* CH4 adsorbed on CH3-precovered Mo(110) with 7.1 CH3 per nm², 1.12 nm² cell: rev-vdW-DF2 net Bader charge on the adsorbate -0.02 e, work function change on adsorption -0.06 eV, highest harmonic wavenumber of the adsorbate 3051 cm-1
* substrate-free alpha-Al2O3 film (R-3c corundum) with (0001) orientation and 5 layers of cations, indexed on a 4.8 × 4.8 × 13.0 Å cell, bare: r²SCAN+rVV10 (remark: not checked against measurements) mean bond length of O bound to 3 cations (at the surface) 1.79 Å, mean Bader charge of O bound to 3 cations (at the surface) -1.65 e
* Co(iPr-dad) adsorbed on Co/Si-terminated CoSi2(110), iPr-dad: 1,4-diisopropyl-1,4-diazabutadiene: rev-vdW-DF2 shortest bond from adsorbate Co to surface Si 2.29 Å, shortest bond from adsorbate Co to surface Co 2.59 Å, shortest bond from adsorbate C to surface Si 2.00 Å, shortest bond from adsorbate N to surface Si 1.76 Å, longest C-C bond length within the adsorbate 1.53 Å, Co-N bond length within the adsorbate 1.97 Å
* one added water molecule (whole or as two hydroxyls) in amorphous In-Ga oxide (In:Ga = 3:1), at a site beside a void where it rests at charge 0 as two hydroxyls, with O bonded to Ga at 1.95 Å, In at 2.14 Å, In at 2.30 Å, and O bonded to Ga at 1.88 Å, In at 2.24 Å: HSE06 (relaxed in HSE06) (remark: a learned potential made the glass; not checked against measurements, and a related check on crystals missed; one site in one model; includes a lasting rearrangement of the glass) energy as two hydroxyls less that as the whole molecule -0.85 eV